1. amorphous MoO3 with 4.1 OH per nm² (a model of molybdenum's native oxide), carrying the product of MoOCl4 → MoOCl3* + Cl*, reaction MoOCl3* + H2 → MoHOCl2* + HCl, slab cell with a surface area of 1.46 nm²: HSE06-D3(BJ)//r2SCAN+rVV10 (remark: not checked against measurements; one patch of a glass that a learned potential made; the precursor's own reaction is doubtful) reaction energy to the adsorbed products, relative to the separated reactants 0.79 eV, overall reaction energy, separated reactants to separated products 0.56 eV